Simulation summary

PbSnSi₂ in R3m
functional: r2SCAN meta-GGA
remark: doubtful: the cell and its end members may not have kept one structure
energy of mixing ΔE_mix (reference states: SnSi₃ and SnPb₃, both in space group R3m): 159.2 meV atom⁻¹